{"formula": "Mo(110) with one threefold-site O atom per two top-layer Mo atoms (2×1 periodicity)", "case": "surface Mo atom (bonded to O and 10 Mo, and to O and C of the adsorbate; 1.2 Å below the adsorbate-free surface's top heavy atom; one of 2 alike) beside intact adsorbed CoCp(CO)2, coverage 0.89 per nm²", "xc": "RPBE ΔSCF on r2SCAN+rVV10 geometries", "remark": "its lab check passed, but had no case like this", "Mo 3d5/2 core-level binding energy relative to E_F (calibrated against one experimental peak) [eV]": 228.14, "Mo 3d5/2 relative binding energy (substrate line set to zero) [eV]": 0.25}